First-principles data

| formula | symmetry | functional | volume per atom [Å3/atom] |
|---|---|---|---|
| PtCd₃ | C2/m, no. 12 | r2SCAN+SOC | 19 |
| ordered Mg₀.₅Zn₀.₅Se | R3m, no. 160 | GGA-PBEsol | 24 |